Simulation summary

| Crystal | Symmetry | Theory | Optical reflectivity R at 450 nm [%] | Optical reflectivity R at 550 nm [%] | Optical reflectivity R at 633 nm [%] | Optical reflectivity R at 650 nm [%] |
|---|---|---|---|---|---|---|
| YAg6Sn6 | Immm, no. 71 | r2SCAN meta-GGA | 65 | 68 | 69 | 70 |
| Ni3RhGe2 | Pmc21, no. 26 | r2SCAN meta-GGA | 50 | 53 | 54 | 53 |
| La2ScIn | I4/mmm, no. 139 | r2SCAN meta-GGA | 63 | 63 | 63 | 63 |
| YAg4Zn | C2/m, no. 12 | r2SCAN meta-GGA | 56 | 61 | 63 | 64 |
| La3Au9In2 | Immm, no. 71 | r2SCAN meta-GGA | 46 | 61 | 64 | 65 |
| Hf4SiC2Sb | P-6m2, no. 187 | r2SCAN meta-GGA | 50 | 49 | 52 | 53 |
| ScPt2In | Cmcm, no. 63 | r2SCAN meta-GGA | 43 | 48 | 55 | 57 |
| La2InTe | Pmmm | r2SCAN+rVV10 | 31 | 36 | 41 | 41 |